According to hybrid DFT (HSE06), a nearest-neighbor Na_Sr–Na_Sr pair in tetragonal SrTiO3 (I4/mcm) (charge -1, spin 1/2, about C1 symmetry, nucleus: Na with 8 O at 2.54 to 2.85 Å, part of the defect, 2.83 Å from the atom with the most spin) (remark: this charge is never the stable one; some of the distortion may be the host's own; the isotropic part lacks core polarization) has an isotropic part of the sodium-23 hyperfine tensor of -2.17 MHz and an anisotropic HFCC b for Na-23 (A_parallel = a + 2b) of 0.81 MHz.